crystal; space group; case; theory; remark; result
RuCl2(CO)3* + H* → RuCl(CO)3* + HCl* step on the (110) surface of RuAl with mixed Al/Ru termination; -; -; RPBE//rev-vdW-DF2; "the barrier may be too low, as DFT didn't follow the whole path; the saddle is mainly another motion than the bond's breaking"; activation barrier from the separately adsorbed reactants 1.35 eV
reaction MoBr4* + Si* → MoBr3* + SiBr* on Si-terminated Mo3Si(110) precovered with 8.9 Si per nm²; -; cell cross-section 1.35 nm^2; harmonic transition-state theory on optB88-vdW//rev-vdW-DF2; "the same calculation in rev-vdW-DF2 missed its lab check on clean surfaces' barriers; an adsorbed state may be short-lived; only an estimate, as no saddle converged; may be too fast, as any rise to the separated fragments isn't counted"; "log10 of the forward rate constant in s⁻¹ (200 °C, per site at unit coverages) 6.1; log10 of the forward rate constant in s⁻¹ (300 °C, per site at unit coverages) 7.2; log10 of the forward rate constant in s⁻¹ (400 °C, per site at unit coverages) 8.1"
W(110) (clean surface); -; "surface W atom (bonded to 10 W, and to C of the adsorbate; level with the adsorbate-free surface's top heavy atom; one of 4 alike) beside reacted CF3 (split into CF (on W) and 2 × F (on W)), coverage 0.88 × 10¹⁴ cm⁻²"; r2SCAN+rVV10; other products may be lower; "shortest bond length W-W 2.65 Å; longest bond length W-W 3.32 Å; bond length W-C (to the adsorbate) 2.08 Å"
GaN(10-10):OH,H (one OH per top Ga, one H per top N) + 6.1 HCl nm⁻²; -; 0.99 nm^2 surface supercell; HSE06//r2SCAN+rVV10; a rebuilt layer, which a real surface needn't reach; "highest occupied level of the slab's upper half (relative to vacuum) -7.88 eV; lowest unoccupied level of the slab's upper half (relative to vacuum) -4.38 eV"
alpha-Al2O3; R-3c; Mg–Zn defect pair (MgAl–ZnAl), charge +1, spin 3/2, about C1 symmetry, nucleus: Zn with 5 O at 1.90 to 2.07 Å, part of the defect, 5.62 Å from the atom with the most spin; PBEsol on HSE06 geometries; -; "quadrupole coupling eQVzz/h of ⁶⁷Zn -9.38 MHz; net spin on the atom (in its Voronoi cell) 0.184 electrons"
bare Co(0001); -; "Cl atom (bonded to 3 Co of the surface; one of 3 alike) of reacted InCl3 (split into In (on Co) and 3 × Cl (on Co)), coverage 1.19 per nm²"; PBEsol ΔSCF on r2SCAN+rVV10 geometries; "its lab check passed, but had no case like this; other products may be lower"; core-level Cl 2p3/2 binding energy (from the Fermi level, calibrated to one measured line) 198.79 eV
adsorbed In atom on suspended single-layer penta-PdSe2; -; -; HSE06; not checked against measurements; binding energy of the free neutral atom to the sheet (positive if bound) 1.52 eV
TaCl5 adsorbed on Cl-terminated Si(111), with one Cl on each top Si atom; -; molecularly adsorbed at 0.87 per nm²; r2SCAN+rVV10; -; "shortest nonbonded distance from adsorbate Ta to surface Cl 4.25 Å; largest change in Ta-Cl bond length on adsorption -0.004 Å"